With LAK on r2SCAN geometries, we obtain for an In atom (bonded to 5 O; 3.27 Å from the defect) at interstitial H (charge -1; as H on metal; nearest metals Ga at 1.5 Å, In at 2.3 Å, Ga at 3.2 Å, In at 3.3 Å and Ga at 3.3 Å) in amorphous indium gallium oxide with an atomic In:Ga ratio of 1:1 (remark: such values missed their lab check, which had only other elements; a learned potential made the glass; usually not the lowest form at this charge) a quadrupole coupling C_Q of ¹¹⁵In of 183 MHz.
With r2SCAN on r2SCAN+rVV10 geometries, we obtain for intact adsorbed Zr(NMe2)4 on amorphous SiO$_{2}$ after drying, with 1.4 free OH/nm² and exposed, strained Si centers (coverage 0.69 per nm²) (remark: one small patch, and a learned potential made the glass; the surface is metastable, as it has a lower form) a shift of the vacuum level by the adsorbate (relative to the adsorbate-free surface) of -1.71 eV.
Calculations on the gas-phase dissociative ionization e⁻ + AsMe2(NiPr2) → AsMe(NiPr2) + CH3⁺ + 2 e⁻ with ωB97M-V//ωB97X-D3(BJ) (remark: not checked against measurements) yield a thermochemical threshold energy at 0 K of 12.37 eV.
Calculations on substitutional Si on the In site at the P-core undissociated 60° dislocation in cubic In1 P1 (F$\bar{4}$3m) (Burgers vector 1/2⟨110⟩, line along ⟨110⟩, glide plane (111), core structure: glide set, with a 5/7 ring and a single period, one defect per 16.7 Å of line) with HSE06 on r2SCAN geometries (remark: the same calculation in r2SCAN missed its lab check in Si; includes the potential of a charged line, which depends on the cell) yield a binding energy to the dislocation (positive if they attract, charge +1) of 0.86 eV.
Calculations on a Hf atom (bonded to 6 O at 2.04 to 2.17 Å; 2.2 Å from the defect's centre; 6.2 Å into the monoclinic HfO2 from the other interface) at an O vacancy (charge +1; spin moment 1 μB; 5.9 Å into the monoclinic HfO2 from the interface) in a stack of (001)-oriented monoclinic HfO$_{2}$ on amorphous SiO$_{2}$ with PBEsol ΔSCF on HSE06 geometries (remark: atoms' shifts narrowly missed their lab check; one small model of the interface; the mean of any spin-split line; includes a move of the unpaired electrons, which photoemission may not show; the frozen core made Hf's shifts 21% too large in test molecules) yield a core-level Hf 4f binding-energy shift (relative to the same atom without the defect) of 0.07 eV.
Calculations on an O atom (neighbours In at 2.05 Å (which has 5 O), In at 2.07 Å (3 O), In at 2.19 Å (5 O); 2.92 Å from the defect) at an O vacancy with one H 3.3 Å away (charge 0; as H on metal; the missing O was bonded to 1 In, 1 Ga and 1 Zn; the metals nearest to the vacant site are In at 1.7 Å, Zn at 2.1 Å, In at 2.2 Å, Ga at 3.4 Å and In at 3.5 Å) in amorphous indium gallium zinc oxide with an atomic ratio of In:Ga:Zn = 2:1:2 with HSE06 on r2SCAN geometries (remark: not checked against measurements; a learned potential made the glass; this form is never the stable one in HSE06) yield an isotropic ¹⁷O hyperfine coupling of -30.6 MHz, a principal ¹⁷O hyperfine value (smallest in size) of -15.0 MHz, a principal ¹⁷O hyperfine value (middle in size) of -15.7 MHz and a principal ¹⁷O hyperfine value (largest in size) of -61.1 MHz.
With ωB97M-V//ωB97X-D3(BJ), we obtain for the gas-phase formation of Hf(CH$_{3}$)$_{2}$I$_{2}$ and Al(CH$_{3}$)$_{2}$I from Hf(CH$_{3}$)I$_{3}$ and Al(CH$_{3}$)$_{3}$ via ligand exchange (remark: not checked against measurements) a reaction enthalpy at 298 K of 18.5 kJ/mol, a Gibbs energy of reaction at 100 °C and 1 bar of 10.2 kJ/mol, a Gibbs energy of reaction at 200 °C and 1 bar of 7.6 kJ/mol, a Gibbs energy of reaction at 300 °C and 1 bar of 4.9 kJ/mol and a Gibbs energy of reaction at 400 °C and 1 bar of 2.2 kJ/mol.
Calculations on the Pt$_{\mathrm{Si}}$ defect in 4H-SiC (4H polytype, charge +1, spin 1/2, on the hexagonal site of Si, about Cs symmetry, nucleus: C with 3 Si at 1.86 to 1.87 Å and 1 Pt at 2.07 Å, 2.07 Å from the atom with the most spin) with DFT-HSE06 yield a principal ¹³C hyperfine value (smallest in size) of 21.2 MHz, a principal ¹³C hyperfine value (middle in size) of 21.2 MHz, a principal ¹³C hyperfine value (largest in size) of 92.5 MHz and a core-polarization part of the isotropic ¹³C hyperfine coupling of -26.9 MHz.
Calculations on a C atom (bonded to N and 3 C) of intact adsorbed tBuNH2 on clean (111) surface of iridium (coverage 0.98 per nm²) with PBEsol ΔSCF on r2SCAN+rVV10 geometries (remark: not checked against measurements) yield a core-level C 1s binding-energy shift (relative to C bonded to N and 3 C in gaseous tBuNH2, after adding the adsorbate-free surface's work function) of 0.16 eV.
With DFT-r2SCAN, we obtain for an O atom (bonded to 2 Ga and 1 Zn; 3.93 Å from the defect) at interstitial H (charge +1; as a hydroxyl; nearest metals Ga at 2.3 Å, Ga at 2.6 Å, In at 2.7 Å, Zn at 3.0 Å and Ga at 3.2 Å) in amorphous indium gallium zinc oxide with an atomic ratio of In:Ga:Zn = 1:4:1 (remark: not checked against measurements; a learned potential made the glass; without the cell's charged background, about 0.2 eV higher per unit of positive charge; with the core hole its sign may differ) an initial-state O 1s binding-energy shift (relative to its element's mean in the defect-free film) of -0.19 eV and an initial-state O 1s binding-energy shift (relative to the same atom without the defect) of 0.22 eV.
Calculations on Ta substituting for Hf next to a S vacancy in free-standing monolayer 1T-HfS$_{2}$ with r2SCAN+rVV10 with spin–orbit coupling (remark: depends on the cell's size; such values missed their lab check) yield a transition level above valence band (0/-1) of 1.82 eV, a transition level below conduction band (0/-1) of -0.25 eV, a transition level relative to the vacuum level (0/-1) of -4.82 eV, a transition level above valence band (-1/-2) of 2.38 eV, a transition level below conduction band (-1/-2) of -0.82 eV and a transition level relative to the vacuum level (-1/-2) of -4.26 eV.
With DFT (LDA), we obtain for zinc-blende-type ZnO alloyed with Si, with cation-site fractions of 2.08% Si and 2.08% compensating vacancies (stress-free, one quasi-random Zn46SiO48 cell) (remark: not checked against measurements) a lattice constant a of 4.484 Å.